Calculated properties

r2SCAN meta-GGA run on Ga₂O₃ (amorphous), Ga atom (bonded to 4 O; 3.29 Å from the defect) at an O vacancy holding one H (charge +1; as H on metal; the missing O was bonded to 3 Ga; nearest metals Ga at 1.9 Å, Ga at 2.2 Å, Ga at 2.2 Å, Ga at 3.2 Å and Ga at 3.4 Å) (remark: such values missed their lab check; a learned potential made the glass) finished: ⁷¹Ga NMR quadrupolar coupling parameter C_Q = 8.6 MHz, EFG tensor asymmetry = 0.82
r2SCAN meta-GGA run on Ga-Zn-O in the amorphous phase (Ga:Zn at. ratio 5:1), Ga atom (bonded to 4 O; 3.89 Å from the defect) at interstitial H (charge +1; as a hydroxyl; nearest metals Ga at 2.3 Å, Zn at 2.3 Å, Ga at 2.6 Å, Ga at 2.7 Å and Ga at 2.8 Å) (remark: such values missed their lab check; a learned potential made the glass; includes a lasting rearrangement of the glass) finished: ⁷¹Ga NMR quadrupolar coupling parameter C_Q = 15.8 MHz, EFG tensor asymmetry = 0.74
HSE06 on r2SCAN geometries run on In-Ga-O in the amorphous phase (In:Ga at. ratio 1:1), Ga atom (bonded to 5 O; to 4 O without the defect; 3.51 Å from the defect) at an O vacancy (charge 0; the missing O was bonded to 1 In and 2 Ga; nearest metals In at 1.3 Å, Ga at 1.6 Å, In at 3.5 Å, Ga at 3.5 Å and Ga at 3.5 Å) (remark: such values missed their lab check; a learned potential made the glass; includes a lasting rearrangement of the glass) finished: ⁷¹Ga NMR quadrupolar coupling parameter C_Q = -20.9 MHz
r2SCAN meta-GGA run on In-Ga-Zn oxide (amorphous, 1:3:6 metal atomic ratio), Ga atom (bonded to 5 O; 3.55 Å from the defect) at interstitial H (charge -1; as H on metal; nearest metals Zn at 1.6 Å, In at 2.2 Å, Zn at 2.6 Å, Ga at 2.7 Å and Ga at 3.1 Å) (remark: such values missed their lab check; a learned potential made the glass; usually not the lowest form at this charge; includes a lasting rearrangement of the glass) finished: ⁷¹Ga NMR quadrupolar coupling parameter C_Q = 14.7 MHz, EFG tensor asymmetry = 0.51
r2SCAN meta-GGA run on Ga-Zn-O in the amorphous phase (Ga:Zn at. ratio 1:2), Ga atom (bonded to 4 O; 3.76 Å from the defect) at an O vacancy with one H 2.6 Å away (charge -1; as H on metal; the missing O was bonded to 4 Zn; the metals nearest to the vacant site are Zn at 1.5 Å, Zn at 1.6 Å, Zn at 1.8 Å, Zn at 2.1 Å and Zn at 3.5 Å) (remark: such values missed their lab check; a learned potential made the glass; metals trap two of the electrons, and in HSE06 such forms are almost never as stable as charge +1) finished: ⁷¹Ga NMR quadrupolar coupling parameter C_Q = 18.9 MHz, EFG tensor asymmetry = 0.68
HSE06 on r2SCAN geometries run on In-Ga-O in the amorphous phase (In:Ga at. ratio 1:5), Ga atom (bonded to 4 O; 3.86 Å from the defect) at an O vacancy with one H 2.9 Å away (charge -1; as H on metal; the missing O was bonded to 4 Ga; the metals nearest to the vacant site are Ga at 1.4 Å, Ga at 1.5 Å, Ga at 2.4 Å, Ga at 3.5 Å and Ga at 3.8 Å) (remark: such values missed their lab check; a learned potential made the glass; metals trap two of the electrons, and in HSE06 such forms are almost never as stable as charge +1) finished: ⁷¹Ga NMR quadrupolar coupling parameter C_Q = 14.1 MHz
HSE06 on r2SCAN geometries run on In-Ga-Zn oxide (amorphous, 1:4:1 metal atomic ratio), Ga atom (bonded to 4 O; 3.91 Å from the defect) at an O vacancy (charge 0; the missing O was bonded to 1 In and 2 Ga; nearest metals Ga at 1.3 Å, In at 1.9 Å, Ga at 2.0 Å, Zn at 3.3 Å and Ga at 3.4 Å) (remark: such values missed their lab check; a learned potential made the glass) finished: ⁷¹Ga NMR quadrupolar coupling parameter C_Q = 13.6 MHz
r2SCAN meta-GGA run on In-Ga-Zn oxide (amorphous, 2:3:1 metal atomic ratio), Ga atom (bonded to 5 O; 2.31 Å from the defect) at interstitial H (charge +1; as a hydroxyl; nearest metals Ga at 2.3 Å, Ga at 2.6 Å, In at 2.6 Å, In at 3.0 Å and Ga at 3.0 Å) (remark: such values missed their lab check; a learned potential made the glass) finished: ⁷¹Ga NMR quadrupolar coupling parameter C_Q = 11.6 MHz, EFG tensor asymmetry = 0.74